wurtzite-stannite Cu2ZnGeS4 (Pmn2_1), substitutional Ti on the Cu site (Ti(Cu)), sublattice concentration 1/8 | r²SCAN+D3(BJ)-ATM (remark: doubtful: the cells may differ in a second way, such as a distortion that only some of them made, so their differences needn't come from the stated change) | net spin magnetisation per cell: 1 μB | largest local magnetic moment (spin contribution): 0.699 μB
SrSiO3 (Pm-3m), Mn substituting for Si, 1 in 8 | DFT-r2SCAN | net spin magnetisation per cell: 3 μB | largest local magnetic moment (spin contribution): 2.510 μB
YBiO2F2 (P-4m2), neutral F monovacancy (V(F)), 24-site supercell | DFT-PBEsol | net spin magnetisation per cell: 0.969 μB | largest local magnetic moment (spin contribution): 0.101 μB
Ba3SrNb2O9 (P-3m1), substitutional Cl on the O site (Cl(O)) (6-fold site), sublattice concentration 1/18 | DFT-PBEsol (remark: doubtful) | net spin magnetisation per cell: 0.376 μB | largest local magnetic moment (spin contribution): 0.076 μB
Hf3ZrS3Se5 (P1), substitutional Cl on the Se site (Cl(Se)) (site 1 of 5), sublattice concentration 1/10 | rev-vdW-DF2 (remark: doubtful) | net spin magnetisation per cell: 0.327 μB | largest local magnetic moment (spin contribution): 0.069 μB
CsYSnCl6 (P312), substitutional Se on the Cl site (Se(Cl)), 16.7% Se doping | DFT-PBEsol | net spin magnetisation per cell: 0.910 μB | largest local magnetic moment (spin contribution): 0.212 μB
Ca3MgO4 (Pmmm), substitutional Au on the Mg site (Au(Mg)), sublattice concentration 1/4 | DFT (LDA) | net spin magnetisation per cell: 0.998 μB | largest local magnetic moment (spin contribution): 0.420 μB
ordered Mg0.75Zn0.25O (C2/m), neutral Mg monovacancy (V(Mg)) (site 3 of 3), 32-site supercell | DFT-PBEsol | net spin magnetisation per cell: 1.975 μB | largest local magnetic moment (spin contribution): 0.256 μB
SiN2 (Pa-3), As substituting for Si, 1 in 8 | mBEEF | net spin magnetisation per cell: 0.984 μB | largest local magnetic moment (spin contribution): 0.212 μB
ZrSn3S8 (P3m1), substitutional Nb on the Sn site (Nb(Sn)) (site 1 of 3), sublattice concentration 1/9 | rVV10 (remark: doubtful) | net spin magnetisation per cell: 0.249 μB | largest local magnetic moment (spin contribution): 0.072 μB
trirutile NiTa2O6, substitutional In on the Ta site (In(Ta)), sublattice concentration 1/8 | DFT-r2SCAN | net spin magnetisation per cell: 6 μB | largest local magnetic moment (spin contribution): 1.668 μB
BaPdAsO5 (C2/c), substitutional Te on the As site (Te(As)), sublattice concentration 1/4 | rev-vdW-DF2 (remark: doubtful) | net spin magnetisation per cell: 0.000 μB | largest local magnetic moment (spin contribution): 0.000 μB
ScMoO4F (C2/m), neutral F interstitial, 28-atom cell | DFT (LDA) | net spin magnetisation per cell: 1 μB | largest local magnetic moment (spin contribution): 0.214 μB
Ba2ScTaO6 (P4/mmm), neutral Sc on the Ta site (Sc(Ta)), 40-site supercell | DFT-PBEsol (remark: doubtful: the moment doesn't fit the electron count, so bands are partly filled on this k-mesh) | net spin magnetisation per cell: 1.577 μB | largest local magnetic moment (spin contribution): 0.136 μB
CuMoO4-III, substitutional Se on the Cu site (Se(Cu)), sublattice concentration 1/4 | GAM (remark: not the ground state) | net spin magnetisation per cell: 0.999 μB | largest local magnetic moment (spin contribution): 0.361 μB
M-type GdTaO4, substitutional Hf on the Gd site (Hf(Gd)), sublattice concentration 1/4 | DFT-PBEsol | net spin magnetisation per cell: 20.04 μB | largest local magnetic moment (spin contribution): 6.800 μB